Formula & Space group & System & Theory & Remark & Vertical photoionisation energy for electron release from charge state -3 [eV] \\
\hline
monoclinic HfO2 & P21/c & W on Hf's site, net spin 2 μB at charge -2 and 1 μB at charge -3, in a metastable form at charge -2 & r2SCAN meta-GGA & one charge is never the lowest (negative U); the same atoms are lower as another defect; such energies were too low in their lab check & 1.39 \\